First-principles data

Co2Pt2O7 (cobalt platinum oxide) in #227 by r2SCAN+U → interband contribution to ε2 at 3 eV 0.61, interband contribution to ε2 at 5 eV 12
YRhGa4Al intermetallic in #123 by DFT (r2SCAN) → unscreened Drude plasma frequency ħω_p 5.24 eV, lowest bare plasma energy over all polarisations 4.44 eV, lowest bulk plasmon energy 14.62 eV, solar absorptance αs (opaque) 40 %, visible light transmittance of a 10 nm film 21 %, width of the energy range where the principal components of Re ε differ in sign 0.00 eV
CuCdZnF6 (copper cadmium zinc fluoride) in #163 by r2SCAN shifted to the HSE06 gap → lowest photon energy with direct absorption coefficient α_dir ≥ 1 μm⁻¹ 5.17 eV, theoretical absorption onset energy minus bandgap 0.78 eV, lowest photon energy with direct absorption coefficient α_dir ≥ 10 μm⁻¹ 7.35 eV, α at 589 nm (direct transitions only) 0.00 per μm, ideal solar cell efficiency for a 0.5 μm thick absorber with direct absorption only 0.0 %
Y4IrGa3 intermetallic in #25 by DFT (r2SCAN) → reflectivity (450 nm) 42 %, reflectivity (550 nm) 53 %, reflectivity (633 nm) 53 %, reflectivity (650 nm) 53 %